{"formula": "single W adatom on the Ru(0001) surface alloy with 25 at.% Ir in the outermost layer", "xc": "r2SCAN+rVV10", "remark": "the added element's arrangement is assumed", "d_min(adatom–Ru) at the saddle point of the lowest-energy hopping path [Å]": 2.23, "saddle-point height over the outermost atom of the clean surface, lowest-energy hopping path [Å]": 1.72, "Bader charge at the saddle point of the lowest-barrier hop [e]": 0.56, "absolute value of the Hirshfeld-projected spin moment on the adatom, easiest-hop TS [μ_B]": 0.00}